Simulation summary

We ran PBEsol ΔSCF on r²SCAN+rVV10 geometries on an O atom (in C9H9O3Ru; bonded to C, and to Ru of the surface; one of 2 alike) of the adsorbed product of the step Ru(dmbd)(CO)3 → C9H9O3Ru* + H* (Ru(dmbd)(CO)3 dissociates at a C-H bond of one of the diene's methyls; dmbd = 2,3-dimethylbutadiene) on Ru(0001)-p(2×2)-O (θ = 1/4, hcp sites) (surface coverage 0.99 nm⁻²) (remark: not checked against measurements; the product may have lower forms) and found that its ΔBE(O 1s) vs. O bonded to C in Ru(dmbd)(CO)₃(g) (adsorbate-free surface work function added) is -2.74 eV.
When the aqueous equilibrium [Ru(C4H5O6)(H2O)4]²⁺ ⇌ [Ru(C4H4O6)(H2O)4]⁺ + H⁺ (ligand, in any protonation state: L-tartrate) is calculated with r²SCAN-D4/SMD//B3LYP-D4 with no outer waters and a literature proton hydration energy (remark: the same calculation in ωB97M-V/SMD missed its lab check; the method's mean absolute error on like measurements is 4.0 log units), the pK_a at 25 °C is -5.9.
When Pb on Si's site in alpha-quartz SiO2 (P3221) (charge +1, spin 1/2, about C1 symmetry, nucleus: Si with 4 O at 1.60 to 1.64 Å, 3.35 Å from the atom with the most spin) is calculated with PBEsol on HSE06 geometries (remark: HSE06, which gave the structure, may spread the hole too far; the isotropic part lacks core polarization), the isotropic hyperfine constant a(²⁹Si) is 2.88 MHz and the axial spin-dipolar term b of the ²⁹Si A-tensor (A∥ = a_iso + 2b) is -0.26 MHz.
We ran harmonic transition-state theory on r²SCAN+rVV10//rev-vdW-DF2 on the reaction CCHCH2CCCHCHC* + O* → CCHCHCCCH2CC* + OH* on Ir(211) (remark: the same calculation in rev-vdW-DF2 missed its lab check on barriers) and found that its log10(k_f/s⁻¹) at 200 °C, per site at unit coverages is -7.3, its log10(k_f/s⁻¹) at 300 °C, per site at unit coverages is -3.7, its log10(k_f/s⁻¹) at 400 °C, per site at unit coverages is -1.2 and its log10 of the reverse rate coefficient in s⁻¹ per surface site at 300 °C, for unit coverages of the reacting species is -0.7.
We ran transition-state theory on ωB97M-V//r²SCAN+rVV10 on tricarbonyl(trimethylenemethane)ruthenium adsorbed on a full inhibitor layer of (dimethylamino)trimethylsilane (bound by SiMe3(NMe2) + H* → SiC3H9* + C2H7N; 2.0 per nm²), less one molecule per cell, on OH/NH-covered β-Si₃N₄(0001), with 6.0 OH nm⁻² and 6.0 NH nm⁻² (1.50 nm² surface unit cell) (remark: not checked against measurements; the slab has a lower form; with estimated vibrations) and found that its Arrhenius activation energy of molecular desorption at 250 °C is 0.65 eV, its log10 of the first-order rate constant for molecular desorption in s⁻¹ at 150 °C is 9.7, its log10 of the first-order rate constant for molecular desorption in s⁻¹ at 250 °C is 11.3 and its log10 of the first-order rate constant for molecular desorption in s⁻¹ at 350 °C is 12.2.
We ran HSE06 on r²SCAN geometries on a Ga atom (bonded to 4 O; 2.68 Å from the defect) at an O vacancy holding one H (charge +1; as H on metal; the missing O was bonded to 1 In, 1 Ga and 2 Zn; nearest metals In at 2.0 Å, Zn at 2.3 Å, Zn at 2.4 Å, Ga at 2.7 Å and Zn at 3.5 Å) in amorphous In-Ga-Zn oxide (In:Ga:Zn = 1:1:2) (remark: such values missed their lab check; a learned potential made the glass; includes a lasting rearrangement of the glass) and found that its ⁷¹Ga quadrupole coupling C_Q (eQV_zz/h) is 26.0 MHz.
We ran DD-RSH-CAM on Ta at an interstitial site (Taᵢ) in zinc-blende GaP (No. 216) (remark: a lower state may be missing; this method missed its lab check on levels) and found that its zero-phonon line (ZPL) for electron capture at q = +2 is 1.24 eV, its relaxation energy E_rel (electron capture, initial charge +2) is 0.16 eV, its average phonon energy ⟨ħω⟩ for electron trapping at a defect of charge +2 is 29 meV, its S (Huang–Rhys, lower bound) for e⁻ capture at q = +2 is 5.5, its classical barrier for electron capture by multiphonon emission at a center of charge +2 is 1.79 eV and its peak emission energy E_em for electron capture at charge +2 (if radiative) is 1.08 eV.
When the reaction [C2H5O]* + HfI4 → I* + [C2H5O]HfI3 at a full inhibitor layer of ethanol (bound by EtOH + OH* → C2H5O* + H2O; 5.9 per nm²), less one molecule per cell, on amorphous HfO2 with 6.7 OH per nm² (1.19 nm² cell, gas at 10 Pa) is calculated with transition-state theory on HSE06-D3(BJ)//r²SCAN+rVV10 (remark: not checked against measurements; a lower path may exist; from a constrained structure, not a true saddle; in the adsorbed product the ligand only bridges to the surface; one patch of a glass that a learned potential made; the top may be a constrained point on the way into the layer; with estimated vibrations), the log10 of net reaction events per site per second at 150 °C, disregarding competing reactions is 3.6, the log10 of net reaction events per site per second at 250 °C, disregarding competing reactions is 2.7 and the log10 of net reaction events per site per second at 350 °C, disregarding competing reactions is 1.9.
When antipolar orthorhombic (Pbca) ZrO2 with Ge on 12.5% of the cation sites, with the dopants filling adjacent cation planes in turn, normal to the polar phase's c axis (stress-free, Zr28Ge4O64 cell) is calculated with r²SCAN+rVV10, the cell volume normalized per cation site is 32.98 Å³.
When interstitial N (Nᵢ) diffusion in HfZrO₄ (No. 7) (an ordered alloy, path: the lowest for long-range travel along one line, charge -3) is calculated with PBEsol (remark: a rival form or path lies close; not checked against measurements), the minimum eigenvalue of ΔP_ij = P_ij(saddle) − ⟨P_ij(ground state)⟩, averaged over orientations, P being the elastic dipole tensor (positive for expansion) is -8.5 eV, the middle principal value of the elastic dipole difference between the transition state and the orientational average of the ground state, positive for expansion is -6.4 eV and the largest principal value of the saddle-point elastic dipole tensor relative to the orientationally averaged ground-state dipole tensor (positive for lattice expansion) is 5.1 eV.
We ran r²SCAN+rVV10 on a surface Si atom (bonded to 4 Ni and Si, and to O of the adsorbate; 0.1 Å above the adsorbate-free surface's top heavy atom) beside intact adsorbed CO2 on clean (010) face of orthorhombic NiSi (Pnma, shortest axis b) (surface coverage 0.89 nm⁻²) (remark: the thin slab distorts; the surface is metastable, as it has a lower form) and found that its smallest bond length d(Si–Ni) is 2.29 angstrom, its largest bonded Si–Ni distance is 2.44 angstrom, its d(Si–Si) is 2.46 angstrom and its length of the Si-O bond to the adsorbed species is 1.68 angstrom.
We ran r2SCAN on S substituting for Al at the coincidence interface of NiAl(110) with bcc Ta(110) (area per solute 0.70 nm², surface cell ratio 2:3, relative rotation 0°, residual Ta strain 0.1% / 0.1%) (remark: not checked against measurements; an idealized interface, with no sites tried inside the Ta; the conductor would break within itself first) and found that its ΔE_FS of a substitutional solute, bulk NiAl site to NiAl fracture surface (negative if bound) is -2.22 eV.